Relaxed structures from a DFT study of Ni at the coincidence interface of Ru(0001) with N-terminated TiN(111)

They can include metastable forms and reference structures, such as a clean host or a free molecule. Learned potentials proposed many of the starting structures, and made any amorphous part.

A periodic cell (N52NiRu95Ti39), relaxed in r2SCAN with the first 42 atoms held:
187
Lattice="10.8172 0 0 -5.4086 9.368 0 0 0 21.232" pbc="T T T"
Ti 9.142 0.447 17.533
Ti 2.053 4.12 17.533
Ti -0.006 6.266 17.526
Ti 2.904 6.96 17.526
Ti -2.039 8.423 17.533
Ti 0.849 9.133 17.526
Ti 4.146 1.973 17.613
Ti 7.047 2.635 17.568
Ti -0.863 3.334 17.613
Ti 4.995 4.84 17.568
Ti -2.886 5.515 17.568
Ti 5.872 7.684 17.613
Ti 1.249 1.207 17.658
N 6.658 4.33 18.434
N 5.812 1.442 18.498
N 8.687 2.13 18.496
N 3.737 3.673 18.496
N -1.236 5.042 18.498
N 4.58 6.506 18.498
N -3.269 7.188 18.496
N 1.652 5.78 18.646
N -0.401 7.94 18.646
N 2.496 8.638 18.646
N 2.963 0.699 18.653
N 0.832 2.946 18.653
N 5.36 9.345 18.653
Ru 1.287 4.35 20.306
Ru -1.457 8.971 20.306
Ru 3.917 9.037 20.306
Ru 2.669 1.918 20.371
Ru 5.381 1.933 20.412
Ru 8.085 2.048 20.424
Ru -0.076 2.082 20.371
Ru 3.967 4.235 20.424
Ru 6.658 4.33 20.426
Ru -1.445 4.423 20.412
Ru 2.571 6.641 20.393
Ru 5.22 6.634 20.412
Ru -2.897 6.708 20.424
Ru -0.116 6.714 20.393
Ru -4.254 8.991 20.371
Ru 1.291 9.004 20.393
Ru -0.105 0.439 1.21
Ru 2.597 0.421 1.212
Ru 5.296 0.418 1.224
Ru 8.016 0.432 1.213
Ru -1.437 2.778 1.249
Ru 1.261 2.771 1.21
Ru 3.953 2.755 1.242
Ru -0.085 5.109 1.223
Ru 2.603 5.108 1.216
Ru -4.171 7.466 1.243
Ru -1.458 7.458 1.214
Ru 1.252 7.455 1.211
Ru 3.952 7.473 1.227
Ru 6.664 2.778 1.252
Ru -2.812 5.114 1.252
Ru 5.311 5.107 1.254
Ru -0.099 6.677 3.346
Ru 2.608 6.674 3.347
Ru -1.451 9.013 3.345
Ru 1.257 9.02 3.345
Ru -0.093 1.998 3.364
Ru 2.609 1.988 3.362
Ru 5.319 1.987 3.362
Ru 8.018 1.998 3.359
Ru -1.447 4.345 3.365
Ru 1.261 4.337 3.357
Ru 3.963 4.331 3.362
Ru 6.666 4.335 3.377
Ru -2.807 6.675 3.359
Ru 5.303 6.672 3.365
Ru -4.16 9.019 3.361
Ru 3.954 9.026 3.356
Ru -0.09 0.432 5.503
Ru 2.612 0.442 5.504
Ru 5.311 0.441 5.523
Ru 8.015 0.437 5.518
Ru -1.449 2.772 5.514
Ru 1.251 2.778 5.504
Ru 3.958 2.781 5.502
Ru 6.659 2.782 5.512
Ru -2.793 5.112 5.517
Ru -0.095 5.118 5.524
Ru 2.61 5.123 5.522
Ru 5.326 5.125 5.517
Ru -4.144 7.463 5.505
Ru -1.442 7.462 5.518
Ru 1.259 7.463 5.513
Ru 3.967 7.469 5.527
Ru -0.11 2.004 7.623
Ru 2.609 2.005 7.613
Ru 8 2.022 7.638
Ru 1.264 4.338 7.634
Ru 3.992 4.357 7.639
Ru -2.789 6.654 7.638
Ru -0.079 6.683 7.649
Ru 2.618 6.696 7.649
Ru -4.139 9.025 7.611
Ru -1.45 9.025 7.619
Ru 1.256 9.021 7.649
Ru 3.964 9.043 7.632
Ru 5.324 2.015 7.664
Ru -1.449 4.313 7.679
Ru 6.681 4.335 7.692
Ru 5.325 6.679 7.655
Ru -0.051 0.386 9.665
Ru 8.001 0.39 9.708
Ru 2.639 0.487 9.665
Ru 5.306 0.472 9.704
Ni -1.499 2.641 9.746
Ru 1.196 2.773 9.67
Ru 3.898 2.87 9.684
Ru -0.088 5.117 9.724
Ru 2.584 5.161 9.691
Ru -4.032 7.475 9.685
Ru -1.384 7.492 9.687
Ru 1.273 7.474 9.71
Ru 4.001 7.462 9.713
Ru 6.593 2.74 9.843
Ru -2.706 5.083 9.81
Ru 5.316 5.216 9.8
N 6.649 4.333 11.283
N 5.836 1.427 11.48
N 8.761 2.15 11.501
N -1.252 5.058 11.46
N 1.633 5.775 11.461
N 4.538 6.471 11.483
N -0.402 7.932 11.48
N 2.49 8.616 11.465
N 10.778 0.012 11.625
N 2.91 0.688 11.636
N 0.854 2.908 11.623
N 3.723 3.572 11.585
N -3.365 7.238 11.586
Ti 4.591 0.217 12.546
Ti 7.527 0.956 12.509
Ti -0.415 1.711 12.486
Ti 2.501 2.375 12.512
Ti 5.402 3.083 12.514
Ti 8.34 3.85 12.48
Ti 3.288 5.259 12.534
Ti 6.196 6.013 12.506
Ti -1.687 6.757 12.519
Ti -3.787 8.894 12.511
Ti 0.406 4.587 12.552
Ti 1.241 7.445 12.571
Ti 4.13 8.155 12.557
N 9.147 0.475 13.844
N 4.165 1.931 13.847
N 7.067 2.65 13.795
N -0.852 3.363 13.832
N 4.995 4.806 13.809
N -2.921 5.513 13.8
N -0.013 6.246 13.823
N 2.907 6.961 13.827
N 5.822 7.677 13.846
N 0.833 9.135 13.823
N 1.241 1.203 13.894
N 2.064 4.087 13.855
N -2.076 8.412 13.854
Ti 5.823 1.424 15.034
Ti 8.724 2.159 15.025
Ti 3.742 3.618 15.04
Ti 6.657 4.325 15.003
Ti -1.24 5.051 15.031
Ti 1.663 5.791 15.041
Ti 4.558 6.497 15.037
Ti -3.324 7.203 15.036
Ti -0.401 7.908 15.04
Ti 2.467 8.64 15.038
Ti 2.918 0.728 15.072
Ti 0.817 2.889 15.07
Ti 5.403 9.364 15.071
N 7.493 0.96 16.237
N 5.404 3.123 16.21
N 8.321 3.844 16.208
N 3.319 5.287 16.241
N 6.239 6.012 16.21
N -1.665 6.735 16.238
N 4.578 0.243 16.253
N -0.406 1.684 16.282
N 2.485 2.395 16.283
N 0.411 4.569 16.253
N 1.246 7.451 16.264
N 4.157 8.17 16.254
N -3.751 8.903 16.282

A periodic cell (N52NiRu95Ti39), relaxed in r2SCAN with the first 42 atoms held:
187
Lattice="10.8172 0 0 -5.4086 9.368 0 0 0 21.232" pbc="T T T"
Ti 9.142 0.447 17.533
Ti 2.053 4.12 17.533
Ti -0.006 6.266 17.526
Ti 2.904 6.96 17.526
Ti -2.039 8.423 17.533
Ti 0.849 9.133 17.526
Ti 4.146 1.973 17.613
Ti 7.047 2.635 17.568
Ti -0.863 3.334 17.613
Ti 4.995 4.84 17.568
Ti -2.886 5.515 17.568
Ti 5.872 7.684 17.613
Ti 1.249 1.207 17.658
N 6.658 4.33 18.434
N 5.812 1.442 18.498
N 8.687 2.13 18.496
N 3.737 3.673 18.496
N -1.236 5.042 18.498
N 4.58 6.506 18.498
N -3.269 7.188 18.496
N 1.652 5.78 18.646
N -0.401 7.94 18.646
N 2.496 8.638 18.646
N 2.963 0.699 18.653
N 0.832 2.946 18.653
N 5.36 9.345 18.653
Ru 1.287 4.35 20.306
Ru -1.457 8.971 20.306
Ru 3.917 9.037 20.306
Ru 2.669 1.918 20.371
Ru 5.381 1.933 20.412
Ru 8.085 2.048 20.424
Ru -0.076 2.082 20.371
Ru 3.967 4.235 20.424
Ru 6.658 4.33 20.426
Ru -1.445 4.423 20.412
Ru 2.571 6.641 20.393
Ru 5.22 6.634 20.412
Ru -2.897 6.708 20.424
Ru -0.116 6.714 20.393
Ru -4.254 8.991 20.371
Ru 1.291 9.004 20.393
Ru -0.109 0.437 1.211
Ru 2.593 0.418 1.213
Ru 5.293 0.415 1.224
Ru 8.011 0.429 1.222
Ru 3.951 2.75 1.243
Ru -1.441 2.773 1.241
Ru 1.257 2.765 1.213
Ru -0.089 5.106 1.226
Ru 2.6 5.106 1.216
Ru -4.175 7.462 1.242
Ru -1.461 7.454 1.214
Ru 1.248 7.451 1.21
Ru 3.947 7.465 1.224
Ru 6.66 2.772 1.251
Ru -2.816 5.11 1.252
Ru 5.305 5.103 1.253
Ru 1.253 4.328 3.35
Ru -0.108 6.668 3.346
Ru -1.459 9.003 3.347
Ru 1.249 9.012 3.346
Ru 3.946 9.015 3.347
Ru -0.103 1.988 3.372
Ru 2.602 1.978 3.364
Ru 5.314 1.978 3.375
Ru 8.008 1.988 3.363
Ru -1.457 4.335 3.363
Ru 3.955 4.323 3.362
Ru 6.656 4.325 3.367
Ru -2.815 6.666 3.357
Ru 2.6 6.667 3.358
Ru 5.294 6.662 3.361
Ru -4.168 9.01 3.361
Ru -0.107 0.416 5.503
Ru 2.599 0.428 5.5
Ru 5.298 0.423 5.528
Ru 8.001 0.418 5.533
Ru -1.466 2.756 5.505
Ru 1.237 2.764 5.504
Ru 3.946 2.768 5.506
Ru 6.65 2.768 5.52
Ru -2.812 5.096 5.516
Ru -0.109 5.102 5.524
Ru 2.596 5.114 5.521
Ru 5.308 5.111 5.513
Ru -1.456 7.448 5.517
Ru 1.242 7.449 5.516
Ru -4.159 7.45 5.502
Ru 3.954 7.451 5.522
Ru -0.112 1.969 7.613
Ru 2.59 1.989 7.609
Ru 1.251 4.32 7.621
Ru 3.971 4.343 7.64
Ru -2.811 6.636 7.635
Ru -4.152 9.008 7.609
Ru -1.467 9.004 7.622
Ru 1.244 9.005 7.649
Ru 3.939 9.018 7.626
Ru 5.305 1.994 7.671
Ru 7.967 1.958 7.677
Ru -1.472 4.316 7.654
Ru 6.652 4.322 7.685
Ru -0.096 6.661 7.654
Ru 2.59 6.69 7.666
Ru 5.307 6.661 7.654
Ni 7.993 0.335 9.736
Ru -0.068 0.368 9.66
Ru 5.287 0.445 9.721
Ru 2.626 0.477 9.655
Ru -1.508 2.643 9.693
Ru 1.185 2.764 9.661
Ru 3.869 2.86 9.69
Ru -0.14 5.074 9.702
Ru 2.55 5.14 9.693
Ru 3.99 7.441 9.721
Ru -4.05 7.458 9.689
Ru -1.416 7.462 9.684
Ru 6.563 2.727 9.843
Ru -2.744 5.057 9.791
Ru 5.294 5.208 9.802
Ru 1.231 7.454 9.78
N 6.651 4.339 11.3
N -0.384 7.95 11.448
N 2.501 8.633 11.4
N 5.846 1.433 11.471
N -1.239 5.097 11.481
N 1.655 5.797 11.47
N 4.542 6.476 11.482
N 10.783 0.028 11.624
N 2.923 0.693 11.629
N 8.78 2.194 11.576
N 0.862 2.914 11.632
N 3.729 3.579 11.584
N -3.346 7.248 11.582
Ti 7.534 0.953 12.474
Ti -0.396 1.718 12.509
Ti 2.511 2.379 12.51
Ti 5.419 3.1 12.506
Ti 8.354 3.896 12.495
Ti 0.424 4.606 12.547
Ti 3.303 5.266 12.537
Ti 6.205 6.033 12.503
Ti -1.667 6.783 12.534
Ti 4.125 8.171 12.539
Ti -3.778 8.905 12.505
Ti 4.604 0.236 12.557
Ti 1.254 7.457 12.577
N 9.151 0.48 13.842
N 4.171 1.938 13.845
N 7.073 2.657 13.799
N -0.84 3.379 13.845
N 5.003 4.814 13.809
N -2.915 5.529 13.806
N 0 6.26 13.825
N 2.917 6.973 13.824
N 5.825 7.687 13.84
N 0.846 9.144 13.814
N 1.248 1.21 13.896
N 2.072 4.097 13.857
N -2.069 8.425 13.853
Ti 5.83 1.429 15.032
Ti 8.724 2.166 15.029
Ti 3.748 3.621 15.039
Ti 6.659 4.335 15.005
Ti -1.229 5.065 15.035
Ti 1.671 5.802 15.039
Ti 4.562 6.506 15.035
Ti -3.316 7.211 15.036
Ti -0.393 7.92 15.042
Ti 2.474 8.653 15.031
Ti 2.924 0.731 15.072
Ti 0.825 2.898 15.073
Ti -5.406 9.366 15.071
N 7.497 0.965 16.237
N 5.409 3.129 16.21
N 8.327 3.85 16.209
N 3.323 5.291 16.239
N 6.242 6.019 16.21
N -1.661 6.743 16.24
N 4.583 0.249 16.254
N -0.404 1.688 16.282
N 2.49 2.4 16.284
N 0.417 4.576 16.254
N 1.251 7.456 16.263
N 4.16 8.174 16.252
N -3.749 8.908 16.285

A periodic cell (N52NiRu95Ti39), relaxed in r2SCAN with the first 42 atoms held:
187
Lattice="10.8172 0 0 -5.4086 9.368 0 0 0 21.232" pbc="T T T"
Ti 9.142 0.447 17.533
Ti 2.053 4.12 17.533
Ti -0.006 6.266 17.526
Ti 2.904 6.96 17.526
Ti -2.039 8.423 17.533
Ti 0.849 9.133 17.526
Ti 4.146 1.973 17.613
Ti 7.047 2.635 17.568
Ti -0.863 3.334 17.613
Ti 4.995 4.84 17.568
Ti -2.886 5.515 17.568
Ti 5.872 7.684 17.613
Ti 1.249 1.207 17.658
N 6.658 4.33 18.434
N 5.812 1.442 18.498
N 8.687 2.13 18.496
N 3.737 3.673 18.496
N -1.236 5.042 18.498
N 4.58 6.506 18.498
N -3.269 7.188 18.496
N 1.652 5.78 18.646
N -0.401 7.94 18.646
N 2.496 8.638 18.646
N 2.963 0.699 18.653
N 0.832 2.946 18.653
N 5.36 9.345 18.653
Ru 1.287 4.35 20.306
Ru -1.457 8.971 20.306
Ru 3.917 9.037 20.306
Ru 2.669 1.918 20.371
Ru 5.381 1.933 20.412
Ru 8.085 2.048 20.424
Ru -0.076 2.082 20.371
Ru 3.967 4.235 20.424
Ru 6.658 4.33 20.426
Ru -1.445 4.423 20.412
Ru 2.571 6.641 20.393
Ru 5.22 6.634 20.412
Ru -2.897 6.708 20.424
Ru -0.116 6.714 20.393
Ru -4.254 8.991 20.371
Ru 1.291 9.004 20.393
Ru -0.108 0.436 1.212
Ru 2.595 0.419 1.213
Ru 5.293 0.414 1.222
Ru 8.014 0.43 1.212
Ru -1.44 2.776 1.242
Ru 1.258 2.769 1.213
Ru 3.95 2.752 1.242
Ru -0.087 5.107 1.222
Ru 2.6 5.106 1.212
Ru -4.175 7.464 1.242
Ru -1.461 7.457 1.212
Ru 1.248 7.453 1.216
Ru 3.947 7.47 1.222
Ru 6.661 2.775 1.252
Ru -2.814 5.112 1.251
Ru 5.307 5.105 1.252
Ru -0.107 6.673 3.346
Ru 2.601 6.67 3.346
Ru 1.25 9.015 3.346
Ru -0.101 1.992 3.362
Ru 2.603 1.982 3.363
Ru 5.314 1.982 3.362
Ru 8.01 1.992 3.357
Ru -1.456 4.341 3.363
Ru 1.255 4.333 3.356
Ru 3.956 4.326 3.358
Ru 6.658 4.33 3.364
Ru -2.813 6.671 3.357
Ru 5.294 6.667 3.362
Ru -4.167 9.013 3.362
Ru -1.457 9.006 3.356
Ru 3.946 9.019 3.356
Ru -0.104 0.422 5.503
Ru 2.602 0.432 5.503
Ru 5.3 0.432 5.523
Ru 8.001 0.425 5.519
Ru -1.459 2.764 5.501
Ru 1.241 2.771 5.503
Ru 3.946 2.773 5.5
Ru 6.646 2.775 5.511
Ru -2.809 5.102 5.512
Ru -0.107 5.108 5.524
Ru 2.601 5.12 5.519
Ru 5.311 5.117 5.511
Ru -1.453 7.449 5.519
Ru -4.157 7.456 5.501
Ru 1.246 7.454 5.528
Ru 3.955 7.455 5.523
Ru -0.108 1.98 7.609
Ru 2.594 1.994 7.609
Ru 7.981 2.001 7.636
Ru 1.254 4.329 7.624
Ru 3.976 4.346 7.636
Ru -2.808 6.643 7.636
Ru -4.154 9.015 7.609
Ru -1.462 9.008 7.625
Ru 3.949 9.021 7.625
Ru 5.303 2.001 7.661
Ru -1.468 4.323 7.66
Ru 6.655 4.33 7.685
Ru -0.083 6.673 7.652
Ru 2.587 6.693 7.652
Ru 5.314 6.666 7.66
Ru 1.235 8.995 7.652
Ru -0.07 0.379 9.662
Ru 7.987 0.362 9.703
Ru 2.622 0.482 9.662
Ru 5.281 0.463 9.721
Ru -1.503 2.656 9.684
Ru 1.188 2.764 9.662
Ru 3.877 2.865 9.683
Ru -0.13 5.074 9.718
Ru 2.552 5.161 9.701
Ru -4.045 7.469 9.684
Ru -1.396 7.468 9.702
Ni 1.243 7.452 9.729
Ru 3.993 7.453 9.719
Ru 6.582 2.722 9.802
Ru -2.734 5.069 9.799
Ru 5.298 5.2 9.801
N 6.659 4.329 11.305
N 5.857 1.431 11.478
N -1.245 5.087 11.48
N 1.645 5.778 11.461
N 4.549 6.475 11.479
N -0.396 7.952 11.456
N 2.505 8.632 11.459
N 10.788 0.023 11.633
N 2.916 0.694 11.632
N 8.777 2.17 11.581
N 0.862 2.908 11.633
N 3.729 3.577 11.581
N -3.344 7.246 11.579
Ti 4.601 0.229 12.549
Ti 7.53 0.958 12.531
Ti -0.394 1.716 12.515
Ti 2.512 2.378 12.513
Ti 5.421 3.095 12.493
Ti 8.35 3.877 12.493
Ti 0.425 4.6 12.548
Ti 3.303 5.264 12.53
Ti 6.21 6.023 12.492
Ti -1.67 6.773 12.532
Ti 1.25 7.454 12.528
Ti 4.135 8.166 12.548
Ti -3.776 8.899 12.513
N 4.171 1.936 13.846
N 7.07 2.656 13.807
N -0.841 3.374 13.847
N 5.002 4.812 13.807
N -2.913 5.525 13.806
N -0.002 6.255 13.818
N 2.914 6.968 13.819
N 5.828 7.682 13.846
N 0.838 9.137 13.819
N 9.157 0.477 13.855
N 1.25 1.208 13.901
N 2.072 4.094 13.855
N -2.071 8.421 13.855
Ti 5.824 1.432 15.038
Ti 8.73 2.164 15.039
Ti 3.746 3.62 15.039
Ti 6.659 4.33 15.002
Ti -1.232 5.057 15.037
Ti 1.67 5.801 15.035
Ti 4.566 6.503 15.037
Ti -3.319 7.207 15.039
Ti -0.392 7.915 15.036
Ti 2.471 8.644 15.036
Ti 2.922 0.729 15.075
Ti 0.827 2.896 15.075
Ti 5.408 9.366 15.075
N 7.495 0.963 16.238
N 5.407 3.127 16.211
N 8.326 3.849 16.212
N 3.323 5.29 16.238
N 6.242 6.016 16.211
N -1.66 6.74 16.238
N 4.582 0.247 16.254
N -0.403 1.687 16.285
N 2.491 2.399 16.285
N 0.417 4.574 16.254
N 1.25 7.453 16.264
N 4.16 8.171 16.254
N -3.747 8.905 16.285

A periodic cell (N52NiRu95Ti39), relaxed in r2SCAN with the first 42 atoms held:
187
Lattice="10.8172 0 0 -5.4086 9.368 0 0 0 21.232" pbc="T T T"
Ti 9.142 0.447 17.533
Ti 2.053 4.12 17.533
Ti -0.006 6.266 17.526
Ti 2.904 6.96 17.526
Ti -2.039 8.423 17.533
Ti 0.849 9.133 17.526
Ti 4.146 1.973 17.613
Ti 7.047 2.635 17.568
Ti -0.863 3.334 17.613
Ti 4.995 4.84 17.568
Ti -2.886 5.515 17.568
Ti 5.872 7.684 17.613
Ti 1.249 1.207 17.658
N 6.658 4.33 18.434
N 5.812 1.442 18.498
N 8.687 2.13 18.496
N 3.737 3.673 18.496
N -1.236 5.042 18.498
N 4.58 6.506 18.498
N -3.269 7.188 18.496
N 1.652 5.78 18.646
N -0.401 7.94 18.646
N 2.496 8.638 18.646
N 2.963 0.699 18.653
N 0.832 2.946 18.653
N 5.36 9.345 18.653
Ru 1.287 4.35 20.306
Ru -1.457 8.971 20.306
Ru 3.917 9.037 20.306
Ru 2.669 1.918 20.371
Ru 5.381 1.933 20.412
Ru 8.085 2.048 20.424
Ru -0.076 2.082 20.371
Ru 3.967 4.235 20.424
Ru 6.658 4.33 20.426
Ru -1.445 4.423 20.412
Ru 2.571 6.641 20.393
Ru 5.22 6.634 20.412
Ru -2.897 6.708 20.424
Ru -0.116 6.714 20.393
Ru -4.254 8.991 20.371
Ru 1.291 9.004 20.393
Ru -0.106 0.433 1.21
Ru 2.594 0.416 1.213
Ru 5.297 0.412 1.227
Ru 8.014 0.427 1.213
Ru 3.951 2.75 1.243
Ru -1.438 2.773 1.242
Ru 1.26 2.764 1.212
Ru -0.086 5.104 1.224
Ru 2.603 5.102 1.212
Ru -4.173 7.462 1.241
Ru -1.459 7.452 1.215
Ru 1.25 7.451 1.21
Ru 3.95 7.465 1.232
Ru 6.663 2.771 1.252
Ru -2.813 5.109 1.252
Ru 5.309 5.101 1.251
Ru 1.258 4.324 3.346
Ru -0.103 6.666 3.346
Ru 2.604 6.663 3.346
Ru -1.455 9.001 3.347
Ru 3.949 9.011 3.348
Ru -0.097 1.983 3.362
Ru 2.606 1.975 3.365
Ru 5.317 1.976 3.364
Ru 8.013 1.985 3.358
Ru -1.453 4.333 3.362
Ru 3.959 4.32 3.37
Ru 6.662 4.322 3.366
Ru -2.809 6.663 3.358
Ru 5.299 6.659 3.361
Ru -4.163 9.005 3.371
Ru 1.255 9.007 3.356
Ru -0.104 0.41 5.507
Ru 2.605 0.42 5.504
Ru 5.306 0.418 5.528
Ru 8.012 0.413 5.518
Ru -1.454 2.749 5.506
Ru 1.245 2.758 5.503
Ru 3.952 2.763 5.505
Ru 6.653 2.762 5.512
Ru -2.803 5.092 5.514
Ru -0.099 5.095 5.525
Ru 2.602 5.106 5.514
Ru 5.319 5.106 5.514
Ru -4.149 7.444 5.499
Ru -1.447 7.442 5.517
Ru 1.252 7.442 5.514
Ru 3.963 7.442 5.533
Ru -0.102 1.964 7.612
Ru 2.602 1.979 7.611
Ru 7.988 1.981 7.643
Ru 1.259 4.312 7.623
Ru 3.98 4.338 7.645
Ru -2.797 6.629 7.636
Ru 2.617 6.678 7.649
Ru -4.15 8.996 7.615
Ru -1.458 8.998 7.622
Ru 3.953 8.979 7.638
Ru 5.31 1.983 7.659
Ru -1.461 4.305 7.654
Ru 6.66 4.312 7.684
Ru -0.089 6.651 7.653
Ru 5.314 6.654 7.652
Ru 1.248 8.988 7.663
Ru 8.009 0.339 9.716
Ru -0.077 0.351 9.662
Ru 5.29 0.44 9.719
Ru 2.631 0.468 9.663
Ru -1.496 2.64 9.692
Ru 1.194 2.755 9.659
Ru 3.886 2.844 9.69
Ru -0.131 5.066 9.707
Ru 2.571 5.147 9.685
Ru -4.024 7.444 9.693
Ni 4.033 7.41 9.737
Ru -1.402 7.457 9.679
Ru 6.59 2.706 9.8
Ru -2.727 5.047 9.794
Ru 5.297 5.186 9.813
Ru 1.236 7.424 9.754
N 6.663 4.337 11.303
N 4.532 6.51 11.428
N 5.844 1.437 11.48
N -1.239 5.098 11.481
N 1.645 5.81 11.451
N -0.392 7.954 11.459
N 2.46 8.654 11.485
N 10.791 0.038 11.627
N 2.916 0.699 11.632
N 8.78 2.185 11.589
N 0.861 2.922 11.631
N 3.729 3.589 11.57
N -3.347 7.251 11.588
Ti 7.519 0.982 12.534
Ti -0.392 1.73 12.522
Ti 2.512 2.39 12.508
Ti 5.419 3.103 12.5
Ti 8.35 3.895 12.499
Ti 0.425 4.611 12.549
Ti 3.302 5.284 12.513
Ti 6.192 6.03 12.465
Ti -1.668 6.783 12.534
Ti 4.127 8.171 12.487
Ti -3.777 8.907 12.514
Ti 4.597 0.239 12.558
Ti 1.249 7.47 12.581
N 4.167 1.944 13.845
N 7.068 2.668 13.809
N -0.841 3.384 13.846
N 2.075 4.106 13.849
N 5.001 4.822 13.797
N -2.919 5.534 13.806
N -0.005 6.261 13.827
N 2.919 6.979 13.817
N 5.821 7.687 13.837
N 0.832 9.148 13.832
N 9.152 0.483 13.851
N 1.247 1.215 13.898
N -2.074 8.427 13.857
Ti 5.821 1.437 15.039
Ti 8.726 2.175 15.039
Ti 3.743 3.63 15.034
Ti 6.657 4.338 15
Ti -1.228 5.064 15.038
Ti 1.667 5.801 15.041
Ti 4.562 6.512 15.022
Ti -3.319 7.21 15.036
Ti -0.398 7.921 15.046
Ti 2.475 8.653 15.038
Ti 10.809 0.004 15.07
Ti 2.917 0.737 15.074
Ti 0.826 2.901 15.073
N 7.495 0.968 16.239
N 5.405 3.134 16.209
N 8.323 3.854 16.211
N 3.324 5.295 16.235
N 6.239 6.021 16.207
N -1.664 6.743 16.241
N 4.579 0.252 16.256
N -0.404 1.691 16.283
N 2.49 2.404 16.284
N 0.417 4.578 16.256
N 1.251 7.457 16.264
N 4.159 8.175 16.252
N -3.75 8.909 16.282
